Simulation summary

At the r²SCAN level, an extra Cs atom in organosilicate glass (SiCOH) with CH₂ as a quarter of its bridges (EF at midgap) (remark: not checked against measurements; the glass is a bond-switching model) shows a ground-state charge state of 1 e.